At the ωB97M-V//r2SCAN+rVV10 level, bis(diethylamino)silane adsorbed on amorphous SiO2 with 4.1 OH per nm² (1.45 nm² cell) (remark: not checked against measurements; one patch of a glass that a learned potential made; the reference surface relaxed to a lower form; the slab has a lower form) shows a molecular E_ads, negative for exothermic adsorption of -1.16 eV. At the HSE06-D3(BJ)//r2SCAN+rVV10 level, tetrakis(dimethylamido)hafnium adsorbed on a full inhibitor layer of (dimethylamino)trimethylsilane (bound by SiMe3(NMe2) + H* → SiC3H9* + C2H7N; 2.0 per nm²) on β-Si3N4(0001) with 6.0 OH and 6.0 NH per nm² (1.50 nm² cell) (remark: not checked against measurements; the slab has a lower form) shows a molecular E_ads, negative for exothermic adsorption of -0.59 eV. According to r2SCAN+rVV10, TaCl5 adsorbed on a full inhibitor layer of (dimethylamino)trimethylsilane (bound by SiMe3(NMe2) → SiC5H14N* + ½ H2; 2.0 per nm²), less one molecule per cell, on W (110), bare (simulation cell cross-section 1.48 nm²) (remark: not checked against measurements) has a molecular E_ads, negative for exothermic adsorption of -5.15 eV. At the optB88-vdW//r2SCAN+rVV10 level, tetrakis(tert-butoxo)hafnium adsorbed on a full inhibitor layer of (dimethylamino)trimethylsilane (bound by SiMe3(NMe2) → SiC5H14N* + ½ H2; 1.9 per nm²), less one molecule per cell, on Ru (0001), bare (simulation cell cross-section 1.57 nm²) (remark: not checked against measurements; the inhibitors move aside, over an unknown barrier) shows a molecular E_ads, negative for exothermic adsorption of -1.50 eV. According to r2SCAN+rVV10, tricarbonyl(cycloheptatriene)molybdenum adsorbed on a full inhibitor layer of butanethiol (bound by BuSH → C4H9S* + ½ H2; 5.9 per nm²), less one molecule per cell, on Mo (110), bare (simulation cell cross-section 1.54 nm²) (remark: not checked against measurements) has a molecular E_ads, negative for exothermic adsorption of -0.63 eV. According to r2SCAN+rVV10, MoCl5 adsorbed on a full inhibitor layer of aniline (bound by aniline + OH* → C6H6N* + H2O; 4.5 per nm²), less one molecule per cell, on amorphous Al2O3 with 7.2×10¹⁴ OH/cm² (simulation cell cross-section 1.11 nm²) (remark: not checked against measurements; one patch of a glass that a learned potential made; the adsorbed precursor has a lower state, perhaps behind a barrier; the slab has a lower form) has a molecular E_ads, negative for exothermic adsorption of -0.75 eV. At the r2SCAN+rVV10 level, tricarbonyl(2,3-dimethylbutadiene)ruthenium adsorbed on H-terminated Si(100)-(2×1), one H per surface dimer atom (simulation cell cross-section 1.18 nm²) (remark: not checked against measurements) shows a molecular E_ads, negative for exothermic adsorption of -0.55 eV. At the r2SCAN+rVV10 level, (cyclopentadienyl)tris(dimethylamido)hafnium adsorbed on a full inhibitor layer of butyltrihydroxysilane (bound by Si(nBu)(OH)3 + OH* → SiC4H11O3* + H2O; 4.2 per nm²), less one molecule per cell, on amorphous HfO2 with 6.7×10¹⁴ OH/cm² (simulation cell cross-section 1.19 nm²) (remark: not checked against measurements; includes a rearrangement of the surface; one patch of a glass that a learned potential made; the reference layer relaxed to a lower form) shows a molecular E_ads, negative for exothermic adsorption of -0.93 eV.